{"formula": "Fr2RbAs", "sg": "P63/mmc", "xc": "r2SCAN+rVV10", "mean atomic volume [A^3/atom]": 47.1}